DFT results

[DFT (PBEsol)] α-cristobalite SiO2(101) with 4.9 single silanols per nm², band of the O-H stretch of weakly hydrogen-bonded OH bonded to Hf and Si (one mode per cell) at the reacting site after the step O-HfCl3* + H → O-HfCl2* + HCl (earlier: HfCl4 binds at O-H and loses Cl as HCl), 1.6 nm² cell (remark: not checked against measurements; the product may have lower forms): infrared intensity (per cell, field normal to the surface) = 1.7 km/mol